Calculated properties

At the PBEsol level, silver nitrate (#161) (remark: without LO-TO splitting) shows a top optical phonon of 1289 cm⁻¹. According to PET-OMAD-S (machine-learned potential), Y2Pt3PdGa2 (P3m1) (remark: without LO-TO splitting) has a top optical phonon of 187 cm⁻¹. According to MACE-MPA-0 (machine-learned potential), NaLi₂O₉ (#44) (remark: doubtful: it relaxed to a cell whose proportions differ from the given one's by over 8%; without LO-TO splitting) has a top optical phonon of 956 cm⁻¹. According to r2SCAN, scandium niobate (#12) (ε_biax = +0.8% in the (001) plane) (remark: without LO-TO splitting) has a top optical phonon of 862 cm⁻¹. At the PBEsol level, InLaCuGa2 (I-4m2) (remark: without LO-TO splitting) shows a top optical phonon of 240 cm⁻¹. According to PET-MAD-S 1.6 (machine-learned potential), Mg₂Cd₃ZnS₆ (#115) (remark: without LO-TO splitting) has a top optical phonon of 404 cm⁻¹. At the MACE-MPA-0 (machine-learned potential) level, La₂AgCu (#225) (remark: without LO-TO splitting) shows a top optical phonon of 96 cm⁻¹. At the rVV10 level, Ca₂LaC₂ (#166) (remark: without LO-TO splitting) shows a top optical phonon of 372 cm⁻¹. At the HSE06 level, YZnGa (#186) (remark: without LO-TO splitting) shows a top optical phonon of 213 cm⁻¹. At the r2SCAN level, Cs₂CaH₂F₂ (#139) (at a pressure of 2 GPa) (remark: without LO-TO splitting) shows a top optical phonon of 1020 cm⁻¹. According to PET-MAD-S 1.6 (machine-learned potential), Al₃PAs₂ (#119) (remark: without LO-TO splitting) has a top optical phonon of 428 cm⁻¹. At the r2SCAN+D3(BJ) level, BiAlSe3 (R3m) (remark: without LO-TO splitting) shows a top optical phonon of 323 cm⁻¹.